Computed values

formula	space group	case	method	work function [eV]
L21 ZrCu$_2$In	-	(110) facet, film thickness 6.7 Å	vdW-DF-cx	4.17
Ba3Pd2Cu2	C2/m	(010) surface, 6.6 Å film	HSE06	2.73